Q: What does the study of adsorption in HSE06 (starting from r2SCAN's structures) give for the (10-1) surface plane of monoclinic niobium vanadium carbide Nb2VC2 [C2/c]?
A: The E_ads(O) from HSE06 is -2.123 eV.